DFT results

Calculations on orthorhombic B₃PAsSb (Imm2) with DFT-r2SCAN yield a longest distance from P to its first shell of neighbours of 2.030 Å.

With DFT-r2SCAN, we obtain for GaAl3N2P2 (Pm) (+4.5% uniaxial strain along [001]) a longest distance from P to its first shell of neighbours of 2.435 Å and a mean transverse strain of -1.083 %.

Calculations on orthorhombic Al₃GaP₂As₂ (Amm2) (+0.8% uniaxial deformation along [100]) with DFT-r2SCAN yield a longest distance from P to its first shell of neighbours of 2.398 Å and a mean transverse strain of -0.191 %.

Calculations on Ba4PtP (P2/m) (-0.5% biaxial strain in the (010) plane) with DFT-r2SCAN yield a longest distance from P to its first shell of neighbours of 3.174 Å.

With DFT-HSE06, we obtain for orthorhombic In₄AlP₄Sb (Imm2) (+1.5% uniaxial deformation along [010]) a longest distance from P to its first shell of neighbours of 2.580 Å and a mean transverse strain of -0.415 %.

With DFT-r2SCAN, we obtain for InAl3P2As2 (Amm2) (+2.4% uniaxial strain along [100]) a longest distance from P to its first shell of neighbours of 2.540 Å and a mean transverse strain of -0.613 %.

Calculations on triclinic Ge₄RuP₄ (P1) ((001) in-plane biaxial strain of +3%) with DFT-HSE06 yield a longest distance from P to its first shell of neighbours of 2.439 Å and a strain normal to the (001) plane of -1.812 %.

With DFT-r2SCAN, we obtain for orthorhombic Al₂B₄N₃P₃ (C222) (+3% uniaxial deformation along [100]) a longest distance from P to its first shell of neighbours of 2.279 Å and a mean transverse strain of -0.819 %.

With DFT-r2SCAN, we obtain for orthorhombic Al₅P₂As₂Sb (Imm2) (P = 2 GPa) a longest distance from P to its first shell of neighbours of 2.386 Å and a change in volume of -2.448 %.

Calculations on Ga3AlP2Sb2 (Cmm2) (+1.5% uniaxial strain along [001]) with DFT-HSE06 yield a longest distance from P to its first shell of neighbours of 2.436 Å and a mean transverse strain of -0.444 %.

With DFT-r2SCAN, we obtain for orthorhombic InAlPSb (Pmm2) ((001) in-plane biaxial strain of -1%) a longest distance from P to its first shell of neighbours of 2.584 Å and a strain normal to the (001) plane of 1.013 %.

With DFT-r2SCAN, we obtain for monoclinic In₄NSbPAs (Cm) (+0.75% uniaxial deformation along [010]) a longest distance from P to its first shell of neighbours of 2.594 Å and a mean transverse strain of -0.210 %.

With DFT-HSE06, we obtain for orthorhombic K₂Na₂MgZn₃P₄ (Fmm2) a longest distance from P to its first shell of neighbours of 2.571 Å.

With DFT-HSE06, we obtain for monoclinic PdP₂ (C2/c) (-1.6% uniaxial deformation along [001]) a longest distance from P to its first shell of neighbours of 2.334 Å and a mean transverse strain of 0.449 %.

With DFT-r2SCAN, we obtain for monoclinic Co₂NiSi₃P₆ (C2) (P = 8 GPa) a longest distance from P to its first shell of neighbours of 2.219 Å and a change in volume of -6.036 %.

Calculations on orthorhombic WP (-2% uniaxial deformation along [100]) with DFT-r2SCAN yield a longest distance from P to its first shell of neighbours of 2.755 Å and a mean transverse strain of 0.564 %.

Calculations on orthorhombic Rh₃AsP (I2₁2₁2₁) ((100) in-plane biaxial strain of +2.4%) with DFT-r2SCAN yield a longest distance from P to its first shell of neighbours of 2.557 Å and a strain normal to the (100) plane of -2.464 %.

With DFT-HSE06, we obtain for alpha-CdP₂ ((001) in-plane biaxial strain of -2.4%) a longest distance from P to its first shell of neighbours of 2.201 Å and a strain normal to the (001) plane of 2.314 %.

Calculations on yavapaiite-type BaHfP₂O₈ (+1.5% uniaxial deformation along [001]) with DFT-r2SCAN yield a longest distance from P to its first shell of neighbours of 1.552 Å and a mean transverse strain of -0.359 %.

Calculations on SrCa5P3At3 (Cm) (at 3 GPa) with DFT-r2SCAN yield a longest distance from P to its first shell of neighbours of 2.945 Å and a change in volume of -7.252 %.

With DFT-r2SCAN, we obtain for orthorhombic WP₂ (Cmc2₁) ((001) in-plane biaxial strain of +1%) a longest distance from P to its first shell of neighbours of 2.163 Å and a strain normal to the (001) plane of -0.641 %.

With DFT-r2SCAN, we obtain for orthorhombic GaAl₃N₃P (Amm2) a longest distance from P to its first shell of neighbours of 2.222 Å.

With DFT-r2SCAN, we obtain for monoclinic Cs₃RbAu₂P₂ (Pm) ((001) in-plane biaxial strain of +1.5%) a longest distance from P to its first shell of neighbours of 2.401 Å.

With DFT-HSE06, we obtain for B4PAsSb2 (Pmm2) (at 6 GPa) a longest distance from P to its first shell of neighbours of 2.019 Å and a change in volume of -4.145 %.

With DFT-r2SCAN, we obtain for orthorhombic Ga₂BN₂P (Imm2) (-1% uniaxial deformation along [001]) a longest distance from P to its first shell of neighbours of 1.985 Å and a mean transverse strain of 0.292 %.

With DFT-HSE06, we obtain for orthorhombic In₂Al₂NP₃ (Pmm2) (-3% uniaxial deformation along [010]) a longest distance from P to its first shell of neighbours of 2.514 Å and a mean transverse strain of 0.812 %.

Calculations on 2-MnP4 (P-1) (+2% biaxial strain in the (010) plane) with DFT-HSE06 yield a longest distance from P to its first shell of neighbours of 2.359 Å and a strain normal to the (010) plane of -0.530 %.

Calculations on SiP (C2/m) (+3% uniaxial strain along [010]) with r2SCAN+D3(BJ) yield a longest distance from P to its first shell of neighbours of 2.297 Å and a mean transverse strain of -1.007 %.

Calculations on orthorhombic Be₂PN₃ (Cmc2₁) (P = 5 GPa) with DFT-r2SCAN yield a longest distance from P to its first shell of neighbours of 1.693 Å and a change in volume of -2.056 %.

With DFT-r2SCAN, we obtain for Al2PAs (Pmc21) (+1% uniaxial strain along [100]) a longest distance from P to its first shell of neighbours of 2.390 Å and a mean transverse strain of -0.243 %.

Calculations on orthorhombic Al₃P₂As (Imm2) ((100) in-plane biaxial strain of +0.5%) with DFT-PBEsol yield a longest distance from P to its first shell of neighbours of 2.381 Å and a strain normal to the (100) plane of -0.317 %.

Calculations on orthorhombic B₂NP (Pmn2₁) with DFT-PBEsol yield a longest distance from P to its first shell of neighbours of 1.965 Å.